Calculated properties

Task: estimate the ωB97M-V//ωB97X-D3(BJ) result for the gas-phase dissociation EtNH2⁺ → NH2CH2CH2⁺ (rearranged) + H (parent molecule: ethylamine) (remark: not checked against measurements).
Answer: 0 K dissociation energy 0.75 eV